DFT results

## Be2TeS (I-42d), at T = 600 K
r²SCAN results
frequency below which heat is carried in 100 nm grains (50%): 83 cm-1
frequency below which heat is carried in 100 nm grains (90%): 211 cm-1

## K3B6O10Cl (R3m), at T = 600 K
r²SCAN results
frequency below which heat is carried in 100 nm grains (50%): 143 cm-1
frequency below which heat is carried in 100 nm grains (90%): 800 cm-1

## SrLa2O4 (Pnma), at T = 300 K
r²SCAN results
frequency below which heat is carried in 100 nm grains (50%): 71 cm-1
frequency below which heat is carried in 100 nm grains (90%): 258 cm-1

## MgSiAsP (I212121), at T = 300 K
r²SCAN results
frequency below which heat is carried in 100 nm grains (50%): 79 cm-1
frequency below which heat is carried in 100 nm grains (90%): 195 cm-1

## Bi6MnSe10 (R-3m), at T = 300 K
r2SCAN+rVV10 results
frequency below which heat is carried in 100 nm grains (50%): 40 cm-1
frequency below which heat is carried in 100 nm grains (90%): 123 cm-1

## BiTeSe (C2/m), at 300 K
r2SCAN+rVV10 results
frequency below which heat is carried in 100 nm grains (50%): 31 cm-1
frequency below which heat is carried in 100 nm grains (90%): 78 cm-1

## CaVO2 (R-3m), at T = 300 K
r2SCAN+U results
frequency below which heat is carried in 100 nm grains (50%): 171 cm-1
frequency below which heat is carried in 100 nm grains (90%): 287 cm-1

## Mn2CoGa (Imm2), at 300 K
r²SCAN results
frequency below which heat is carried in 100 nm grains (50%): 130 cm-1
frequency below which heat is carried in 100 nm grains (90%): 210 cm-1

## LiCu2SbS4 (I-42m), at T = 300 K
r²SCAN results
frequency below which heat is carried in 100 nm grains (50%): 44 cm-1
frequency below which heat is carried in 100 nm grains (90%): 77 cm-1

## Ba4ZrAs4 (P42/nmc), at T = 600 K
r2SCAN+rVV10 results
frequency below which heat is carried in 100 nm grains (50%): 32 cm-1
frequency below which heat is carried in 100 nm grains (90%): 81 cm-1

## KV5Se8 (Cm), at 600 K
r²SCAN results
frequency below which heat is carried in 100 nm grains (50%): 43 cm-1
frequency below which heat is carried in 100 nm grains (90%): 112 cm-1

## Ba5Re3O15Cl (P63cm), at T = 300 K
r²SCAN results
frequency below which heat is carried in 100 nm grains (50%): 34 cm-1
frequency below which heat is carried in 100 nm grains (90%): 371 cm-1